Calculated properties

We ran r2SCAN on the H_i–H_i pair in α-Al2O3 (R-3c, No. 167) (charge state +2) (remark: such values missed their lab check, which had only other elements) and found that its initial-state ΔBE(Al 2p) vs. defect-free crystal (single atom at r = 1.5 Å from defect center) is 1.10 eV, its initial-state ΔBE(Al 2p) vs. defect-free crystal (single atom at r = 2.6 Å from defect center) is 0.95 eV, its initial-state ΔBE(Al 2p) vs. defect-free crystal (single atom at r = 3.0 Å from defect center) is 0.82 eV, its initial-state ΔBE(Al 2p) vs. defect-free crystal (single atom at r = 3.5 Å from defect center) is 0.54 eV, its initial-state ΔBE(Al 2p) vs. defect-free crystal (single atom at r = 3.6 Å from defect center) is 0.55 eV and its initial-state ΔBE(Al 2p) vs. defect-free crystal (single atom at r = 5.0 Å from defect center) is 0.81 eV.